At the r2SCAN+rVV10 level, the reaction InCl3* + pyridine(g) → InCl3(py)* (py = pyridine) at a top In atom (originally bonded to 5 O) on clean In2O3(111) surface of the bixbyite phase (surface unit cell of 1.78 nm²) (remark: not checked against measurements; a state may be metastable; the last uptake includes an O atom's return to its site) shows a ΔE of ligand uptake of -0.91 eV. At the HSE06 level, a Zr-for-Hf substitution (Zr_Hf) in monoclinic HfO2 (space group No. 14) (total magnetic moment 0 μB for q = 0 and 1 μB for q = -1) shows a generalised configuration coordinate offset ΔQ between the 0 and -1 charge states of 1.77 amu^½ Å and a ΔR_max between charge states 0 and -1 of 0.18 angstrom. According to r²SCAN, wurtzite GaN with Yb on 16.7% of the cation sites (stress-free, one quasi-random Ga40Yb8N48 cell, single domain) (remark: not checked against measurements) has a piezoelectric coefficient e33 of 1.24 C/m2, a piezoelectric coefficient e31 of -0.51 C/m2, a piezoelectric coefficient e15 of -0.29 C/m2 and an effective thin-film piezoelectric coefficient e31,f of -0.99 C/m2. According to PBEsol on HSE06 geometries, antisite Al on the N sublattice (Al_N) in AlN (charge +3, spin 1/2, about C1 symmetry, nucleus: Al with 3 N at 1.79 to 1.94 Å and 1 Al at 2.31 Å, 2.31 Å from the atom with the most spin) (remark: this charge is never the stable one; the isotropic part lacks core polarization) has an isotropic ²⁷Al HFCC of 103 MHz and a ²⁷Al anisotropic hyperfine constant b (A∥ = a + 2b) of 21.4 MHz. According to DLPNO-CCSD(T)/CBS//B3LYP-D4 plus ωB97M-V/SMD solvation, Si-Si bond cleavage in Si(OH)3-SiH3 (a cluster model of silicon) by NH2O⁻ in aqueous solution (1 M etchant, 3 more waters treated explicitly, associative channel) (remark: this method missed its lab check; B3LYP-D4 and ωB97M-V disagree, so the saddle may be misplaced) has a Gibbs free energy barrier at 25 °C (largest rise from the reactants or any preceding minimum) of 47.2 kJ mol⁻¹ and a common logarithm of the transition-state theory (TST) rate per bond per second in 1 molar etchant at 25 °C of 4.5. At the r2SCAN on r2SCAN+rVV10 geometries level, a C atom (bonded to 2 H, N and C) of gaseous (3-aminopropyl)triethoxysilane (APTES) (isolated molecular species) shows a ground-state Bader charge of C of 0.37 e and a Bader charge on C in the core-hole state, including the charge of the hole of -0.74 e. According to GGA-PBEsol, an Ag cluster (n = 2) deposited on α-cristobalite SiO2(101) with 4.9 Q³ (single) silanols per nm² (unreacted with the surface) (remark: the same calculation in r2SCAN+rVV10 missed its lab check; the flat form isn't level) has an energy of the heaped or upright form less the flat-lying form of 0.00 eV. At the optB88-vdW//r2SCAN+rVV10 level, the reaction Mo(NtBu)2(NMe2)2 → Mo(NtBu)2(NMe2)* + NMe2* (Mo(NtBu)2(NMe2)2 = bis(tert-butylimido)bis(dimethylamido)molybdenum) at a full inhibitor layer of butanal (bound by butanal → C4H7O* + ½ H2; 4.0 per nm²) on bare W(110) (1.48 nm² cell) (remark: not checked against measurements; a structure isn't fully relaxed; from a constrained structure, not a true saddle; the inhibitors move aside, over an unknown barrier) shows a transition-state energy relative to the separated reactants of 3.90 eV, a surface reaction barrier starting from the adsorbed state of 4.89 eV and a shift of the transition-state energy by the inhibitor, inhibited less uninhibited surface, each at its best site of 8.70 eV. According to ωB97M-V/SMD//B3LYP-D4, the aqueous cleavage of the B-O bond of [B(OH)3-OSiH3]⁻ (a cluster model of borosilicate glass) by water (3 further explicit waters, in pure water, dissociative path) (remark: this method missed its lab check; the change with temperature is unreliable) has a Gibbs free energy barrier at 80 °C (largest rise from the reactants or any preceding minimum) of 50.5 kJ mol⁻¹, a log10 of the reaction rate per bond in 1/s from the Eyring equation for pure water at 80 °C of 5.4, a Gibbs free energy barrier at 160 °C (largest rise from the reactants or any preceding minimum) of 63.6 kJ mol⁻¹ and a log10 of the reaction rate per bond in 1/s from the Eyring equation for pure water at 160 °C of 5.3. According to r2SCAN+rVV10, a surface Ti atom (bonded to 5 N, and to N of the adsorbate; 0.1 Å above the adsorbate-free surface's top heavy atom) beside intact adsorbed pyridine on bare TiN(100) surface (adsorbed at a surface density of 0.86 × 10¹⁴ per cm²) has a length of the shortest titanium–nitrogen bond of 2.12 angstrom, a maximum bond distance r_max(Ti–N) of 2.21 angstrom and a length of the Ti-N bond to the adsorbed species of 2.07 angstrom. According to r2SCAN+rVV10, the band of the Si-H stretch of SiH bonded to three Si (one mode per cell) at the reacting site after the step SbH3(g) → SbH2* + H* (at the two atoms of one dimer (bare Si and bare Si)) on clean (2 × 1) Si(001) surface (2.4 nm² supercell) (remark: not checked against measurements; this method's intensities are noisy on Si and Ge, and weak ones by twofold or more; the product may have lower forms) has an out-of-plane IR intensity per cell of 13 km/mol. According to r2SCAN with HSE06 band edges, interstitial Ta (Ta_i) in c-BP (remark: a lower state may be missing; spin-orbit coupling matters here, and is left out; less sure for a partly filled d or f shell; a charge may not be stable) has a charge-state transition level (2+/+) referenced to the VBM of 0.19 eV and a charge-state transition level (2+/+) under the CBM of 1.77 eV. According to TASK, oxygen-vacancy–hydrogen complex near the interface of an amorphous Al2O3 film on amorphous InGaZnO4 (d_int = 6.6 Å (in a-InGaZnO4, from interface #2)) (remark: one site in one model; a metastable level in HSE06; the glass itself may hold the carrier; the passivant doesn't stay bonded at the defect; includes a wider rearrangement of the stack; the same calculation in HSE06 missed its lab check) has an ε(+2/+1) − E_VBM, a-InGaZnO4 of 0.80 eV. According to r²SCAN, an O atom (bonded to 3 Ga; 2.80 Å from the defect) at an O vacancy (charge +2; the missing O was bonded to 1 In and 2 Ga; nearest metals Ga at 2.2 Å, In at 2.5 Å, Ga at 2.7 Å, Ga at 3.2 Å and In at 3.7 Å) in a-InGaZnO4 model prepared by cooling at 3 K/ps (remark: not checked against measurements; a learned potential made the glass; includes a lasting rearrangement of the glass; without the cell's charged background, about 0.2 eV higher per unit of positive charge; with the core hole its sign may differ) has an initial-state contribution to the O 1s binding energy shift from the average over O atoms in the defect-free film of 0.55 eV and an initial-state oxygen 1s core-electron binding energy minus that of the same atom without the defect of 0.21 eV. At the harmonic transition-state theory on RPBE//rev-vdW-DF2 level, the reaction Ru(tmm)* + O* → Ru(CH2C(CH)CH2)* + OH* on Ru(10-11) (tmm: trimethylenemethane) shows a common logarithm of the rate constant of the forward reaction in s⁻¹ per site, at 200 °C and unit coverages of -1.9, a common logarithm of the rate constant of the forward reaction in s⁻¹ per site, at 300 °C and unit coverages of 0.7, a common logarithm of the rate constant of the forward reaction in s⁻¹ per site, at 400 °C and unit coverages of 2.5 and a log10(k_rev/s⁻¹) at 300 °C, per site at unit coverages of 4.3. According to ωB97M-V/SMD//B3LYP-D4, the cleavage of the Ge–Ge bond in GeHF2-GeH3 (Ge cluster model) by F⁻ in aqueous solution (1 M etchant, 3 more waters treated explicitly, associative channel) (remark: this method missed its lab check; B3LYP-D4 and ωB97M-V disagree, so the saddle may be misplaced; ωB97M-V's barriers for Ge and SiGe are far above those from measured etch rates) has a Gibbs free energy barrier at 25 °C (largest rise from the reactants or any preceding minimum) of 125.5 kJ mol⁻¹, a common logarithm of the transition-state theory (TST) rate per bond per second in 1 molar etchant at 25 °C of -9.2 and a base-10 logarithm of the second-order rate constant per bond in L/(mol·s) from the Eyring equation at 25 °C and infinite dilution of -9.2. At the r²SCAN level, the Σ3 (77-5)/(-1 -1 11)[1-10] asymmetric tilt grain boundary in fcc Cu (remark: may depend on the cell's size) shows a shortest Cu-Cu contact of 2.39 angstrom. At the HSE06 ΔSCF on r2SCAN+rVV10 geometries level, a C atom (in C2H5O; bonded to 2 H, O and C) of reacted EtOH (split into C2H5O (on Ga) and H (on N)) on bare GaN(10-10) (coverage 1.01 per nm²) (remark: its lab check passed, but had no case like this; other products may be lower) shows a C 1s binding energy (referenced to the vacuum level of the adsorbate-free surface, calibrated to one measured line) of 290.53 eV. According to DD-PBE0 on r2SCAN geometries, an extra Mo atom in amorphous La2O3 (mean over cells' lowest sites) (remark: not checked against measurements; a learned potential made the glass; charge or spin leaves the guest in some cells; this method may prefer other sites) has a charge-state transition level (3+/+) referenced to the VBM of 3.93 eV. According to r²SCAN, the Σ9 (114)[1-10] symmetric tilt grain boundary in diamond-cubic C (remark: not checked against measurements) has a bulk W_sep on the GB planes of 13.32 J/m2. At the r2SCAN-D4//ωB97X-D3(BJ) level, the abstraction NbBr5(g) + SiCl3(g) → NbBr4(g) + SiBrCl3(g) (remark: the same calculation in ωB97M-V missed its lab check on transition metals' reaction enthalpies) shows a H(products) − H(reactants) at 298 K of -141.5 kJ mol⁻¹. According to r2SCAN+rVV10, the band of the bend of GeH bonded to three Ge (4 modes per cell) at the reacting site before the step Si2H6(g) → Si2H5* + H* (at two bonded surface atoms (bare Ge and bare Ge)) on otherwise H-saturated Ge(110) surface (1.4 nm² supercell) has an intensity-weighted average harmonic wavenumber of 574 cm-1 and a vibrational wavenumber in the harmonic approximation with hydrogen exchanged for deuterium of 410 cm-1. At the rev-vdW-DF2//r2SCAN+rVV10 level, the reaction Ga* + CH3CN(g) → Ga(CH3CN)* at a top Ga atom (originally bonded to 3 F and 2 O) on β-Ga2O3(010) slab with a fluorinated surface holding 11.6 F per nm² (surface unit cell of 1.37 nm²) (remark: not checked against measurements; the surface is metastable, as it has a lower form) shows a ΔE of ligand uptake of -1.35 eV. According to PBE0-D3(BJ)//ωB97X-D3(BJ), the gas-phase bond fission of AsCl2Br yielding AsCl2 + Br (remark: not checked against measurements) has a 0 K bond dissociation energy of 2.61 eV.